Computed values

Q: What does PET-OMat-S (machine-learned potential) give for Si2GeO6 (C2, no. 5) (+1.6% biaxial strain in the (001) plane)?
A: The strain energy Es is 1.771 meV atom⁻¹ and the ⟨σ∥⟩ (tension positive) is 1.277 GPa.